{"formula": "MnCl2 bulk", "sg": "R-3m", "case": "etch reaction MnCl2(s) + CH3OH(g) → MnCl(OCH3)(g) + HCl(g)", "xc": "rev-vdW-DF2//r2SCAN+rVV10", "remark": "only r2SCAN+rVV10 has a lab check's verdict", "net reaction energy per atom removed [eV]": 2.60}
{"formula": "one-electron reduction of aqueous [VCl5(H2O)] to [VCl5(H2O)]⁻", "xc": "ωB97M-V/SMD//B3LYP-D4 with 12 explicit outer waters", "remark": "the method's mean absolute error on like measurements is 0.19 V; a species often fell apart among outer waters", "E° vs SHE [V]": 2.73}
{"formula": "anatase polymorph of TiO2 with 1 Y and 1 V incorporated substitutionally at Ti sites for every 16 formula units", "case": "lowest in energy of the arrangements tried, cell shape and volume relaxed, space group P1", "xc": "r2SCAN+rVV10", "remark": "not checked against measurements", "O character of the VBM": 0.97, "vanadium character of the conduction-band-edge states": 0.75, "oxygen character of the conduction-band-edge states": 0.15, "titanium character of the conduction-band-edge states": 0.10}
{"formula": "the reaction Rh(EtCp)(CO)2* → Rh(EtCp)(CO)* + CO* on Rh(111) precovered with 7.6 CO per nm²", "case": "1.57 nm² cell", "xc": "rev-vdW-DF2", "remark": "this method missed its lab check on clean surfaces' barriers", "energy barrier for the surface reaction from the adsorbed initial state [eV]": 0.03, "transition-state energy relative to that on the clean surface, both referenced to the gas phase [eV]": 0.43}
{"formula": "Pt2Al3", "sg": "P-3m1", "case": "free-standing 1.48 nm thick (01-12) film, 21 atomic layers, 300 K, current along [2-1-10]", "xc": "PBEsol on rescaled r2SCAN geometries", "remark": "not checked against measurements", "width-normalized ballistic conductance [G₀/nm]": 9.77, "Sharvin conductance per unit area [×10¹⁵ S/m²]": 0.512, "conductance per unit cross section relative to bulk in the ballistic limit": 1.06, "conductivity relative to bulk at the same constant relaxation time": 0.732}
{"formula": "clean InAs(110)", "case": "surface In atom (bonded to 3 As, and to N of the adsorbate; 0.2 Å below the adsorbate-free surface's top heavy atom) beside the adsorbed product of the step Hf(NMe2)4 → Hf(NMe2)3* + NMe2*, coverage = 0.64/nm2", "xc": "HSE06 ΔSCF on r2SCAN+rVV10 geometries", "remark": "its lab check passed, but had no case like this; the product may have lower forms", "binding energy offset of the indium 3d5/2 photoemission peak from the substrate's own peak [eV]": -0.35}
{"formula": "clean RuAl(110)", "case": "C atom (in C12H13Ru; bonded to H and 2 C, and to Ru of the surface; one of 2 alike) of reacted (benzene)(1,3-cyclohexadiene)ruthenium (split into C12H13Ru (on Al and Ru) and H (on Ru)), coverage = 1.00/nm2", "xc": "RPBE ΔSCF on r2SCAN+rVV10 geometries", "remark": "not checked against measurements; other products may be lower", "core-level C 1s binding-energy shift (relative to C bonded to H, 2 C and Ru in gaseous Ru(C6H6)(chd), a mean over 6 such atoms, after adding the adsorbate-free surface's work function) [eV]": -1.40}
{"formula": "solid Os(CO)4Cl2", "case": "molecular crystal, space group C2/c, 2 formula units per primitive cell", "xc": "rev-vdW-DF2", "remark": "this method missed its lab check on differences between like compounds; melting and decomposition are ignored; this method overstates metal-organics' vapor pressures, on average over tenfold; this functional's sublimation energies depend on the pseudopotentials", "log10 of the vapor pressure in Pa at 0 °C": -0.6, "log10 of the vapor pressure in Pa at 25 °C": 0.8, "log10 of the vapor pressure in Pa at 50 °C": 1.9, "log10 of the vapor pressure in Pa at 100 °C": 3.8, "temperature at which the vapour pressure of the solid reaches 1 Torr [K]": 328}
{"formula": "InGaZnO4 in the amorphous state", "case": "one Ar atom, at the migration bottleneck of one glass model, centred 1.95 Å from the nearest atom before gas insertion, tightest contact 2.51 Å from guest Ar to host O", "xc": "r2SCAN+rVV10", "remark": "a learned potential made the glass; bonds of the glass change; the gas only turns or shifts at the saddle; the barrier is only a lower bound for its path; a lower path may be missing; the top is approximate, as no saddle converged", "hop length [Å]": 0.3, "greatest start-to-end displacement of an atom of the glass matrix in the activated hop [Å]": 1.7, "migration energy E_m for that individual jump from its shallower side, computed with coarser settings [eV]": 0.25, "energy barrier for that single jump from its lower-energy side at coarser settings [eV]": 0.78}
{"formula": "aqueous complexation of [Zr(OH)2(H2O)6]²⁺ by C9H7NO yielding [Zr(C9H6NO)(OH)(H2O)4]²⁺ + 3 H2O", "case": "ligand, in any protonation state: 8-hydroxyquinolinate", "xc": "ωB97M-V/C-PCM//B3LYP-D4 with no outer waters", "remark": "not checked against measurements, and ωB97M-V/SMD's mean absolute error on binding constants is 9.3 log units", "log K_eq at 25 °C": 7.9}
{"formula": "Ga2O3 in the amorphous state", "case": "O atom (bonded to 3 Ga; 2.76 Å from the defect) (the higher in coupling of 2 such) at an O vacancy holding one H (charge +1; as H on metal; the missing O was bonded to 3 Ga; nearest metals Ga at 1.9 Å, Ga at 2.2 Å, Ga at 2.6 Å, Ga at 2.7 Å and Ga at 2.9 Å)", "xc": "HSE06 on r2SCAN geometries", "remark": "such values missed their lab check; a learned potential made the glass", "¹⁷O quadrupole coupling constant (C_Q) [MHz]": 5.48}
{"formula": "Si0.5Ge0.5(100) slab with one Si-bound OH and one Ge-bound H per dimer, alternating between the two sides of the row", "case": "F atom (bonded to Si of the surface) of reacted NF3 (split into F2N (on Ge) and F (on Si)), coverage = 0.82/nm2", "xc": "r2SCAN+rVV10", "remark": "one random arrangement of the alloy; other products may be lower", "bond length between adsorbate F and surface Si [Å]": 1.61, "height above the topmost non-hydrogen atom of the adsorbate-free surface [Å]": -0.7}
{"formula": "amorphous indium zinc oxide with an atomic In:Zn ratio of 1:5", "case": "Zn atom (bonded to 4 O; to 5 O without the defect; 2.28 Å from the defect) at interstitial H (charge +1; as a hydroxyl; nearest metals Zn at 2.3 Å, Zn at 2.4 Å, Zn at 2.8 Å, Zn at 2.8 Å and Zn at 2.8 Å)", "xc": "r2SCAN", "remark": "such values missed their lab check; a learned potential made the glass", "C_Q(⁶⁷Zn) [MHz]": 26.8, "electric field gradient asymmetry parameter": 0.34}
{"formula": "trigonal hafnium(IV) sulfide (HfS2)", "sg": "P-3m1", "case": "1T polytype, pulled in tension in the [0001] direction, other stresses relaxed", "xc": "r2SCAN+rVV10", "volume change at 1% tensile strain [%]": 0.9, "volume change at 2.5% tensile strain [%]": 2.3, "volume change at 5% tensile strain [%]": 4.7, "volume change at 7.5% tensile strain [%]": 7.2, "volume change at 8.8% tensile strain [%]": 8.4, "volume change at 10% tensile strain [%]": 9.6}
{"formula": "the reaction Ni(acac)2* → Ni(CH3C(O)CHC(CH2)O)(acac)* + H* on Ni/Si-terminated NiSi(111) precovered with 3.9 CH3 per nm²", "case": "1.54 nm² cell, acac: acetylacetonate", "xc": "r2SCAN+rVV10//rev-vdW-DF2", "remark": "the same calculation in rev-vdW-DF2 missed its lab check on clean surfaces' barriers; any barrier to entering the layer is left out", "transition-state energy referenced to the vapour-phase reactant [eV]": -0.48}
{"formula": "transition state of the gas-phase ligand exchange Rh(hfac)(CO)2 + AlH(CH3)2 → RhH(CO)2 + Al(hfac)(CH3)2", "case": "singlet path, step 2 of 2; hfac: hexafluoroacetylacetonate", "xc": "ωB97X-D3(BJ)", "absolute frequency of the imaginary mode [cm^-1]": 68, "length of the additional Rh-Al bond between the two reactants [Å]": 2.65, "Mayer bond order for the additional inter-reactant Rh-Al bond": 0.27, "sum of Hirshfeld charges on the atoms of the first reactant [e]": 0.09}